DFT results

- ZrNbTiN3 [P-3m1]: r2SCAN V/N 11 Å^3/atom